Computed values

WCoAl (P3_112, trigonal); EAM (force field); mean atomic volume: 15.1 Å3/atom
cubic Ag2O (Pn-3m), (111) surface, 10.9 Å film; GGA-PBEsol; E_vac − E_VBM: 5.03 eV
CuZnAl4 (I422), (100) surface, 9.3 Å film; AM05; surface energy per unit area: 1.38 J/m²
ordered Hf0.5Ti0.5O2(010) slab (Pc, monoclinic), film thickness 4.9 Å; GGA-PBEsol; average nearest-neighbor distance: 1.899 Å; geometric slab thickness excluding atomic radii: 4.162 Å; shortest interatomic distance d_min: 1.816 Å